First-principles data

We ran DFT-PBEsol on Ti2 W7 [P-3m1] ([1-100] axis strained uniaxially by +1.2%) and found that its cell volume per atom is 15.6 Å³ per atom.
We ran r²SCAN+rVV10 on Cu3 Ni1 Ru1 [Imm2] and found that its average DOS within approximately ±0.2 eV of the Fermi level is 0.880 states/eV per atom.
We ran WC on Al1 Ca2 O6 Ta1 [Fm-3m] and found that its me* is 0.74 m_0.
When RhCo3 [P-6m2] (+1% uniaxial strain along [0001]) is calculated with DFT-PBEsol, the cell volume per atom is 11.5 Å³ per atom.